Simulation summary

Calculations on triclinic Mn<sub>5</sub>Br<sub>6</sub>Cl<sub>6</sub> (No. 1) with r2SCAN+rVV10 yield a net magnetic moment μ of 1.35 Bohr magnetons per atom.
With HSE06 hybrid DFT, we obtain for hexagonal PbThCl<sub>3</sub>F<sub>3</sub> (No. 174) a net magnetic moment μ of 0.00 Bohr magnetons per atom.